When LiAlSi$_{2}$O$_{6}$ (C2/c) is calculated with r2SCAN+D4, the stiffness matrix element C33 is 291 GPa, the stiffness matrix element C44 is 105 GPa and the stiffness matrix element C66 is 86.3 GPa.
We ran LDA on V6O13 (C2/m) and found that its stiffness matrix element C33 is 342 GPa, its stiffness matrix element C44 is 67.9 GPa and its stiffness matrix element C66 is 57.0 GPa.